First-principles data

formula	symmetry	method	net magnetization [Bohr magnetons per atom]
CaFe₂ScN₃	#131	r²SCAN	0.00
PdIn	#198	GGA-PBEsol	0.00
AgPtSe₂	#227	r²SCAN+rVV10	0.00
ThZr₅Ni₂	#11	r²SCAN	0.00
Fe₉C₂	#150	r²SCAN	2.07
MgSb2SiTe6	P-3	r²SCAN+rVV10	0.00
Zr₅Al₂C₃	#166	r²SCAN	0.00
FeRhO₃	#33	r²SCAN+U	0.00
Mg₃O₂(TeO₃)	#2	r²SCAN+rVV10	0.00
NbMn2C2	R-3m	r²SCAN	0.96
LaYMgO₄	#63	r²SCAN	0.00
Ni2Fe2O5	C2/m	r²SCAN+U	0.00